First-principles data

Crystal & Space group & Theory & Average volume per atom [Å³/atom] \\
\hline
O25 Re2 Si4 V4 & P-1 & r2SCAN+rVV10 & 14.8 \\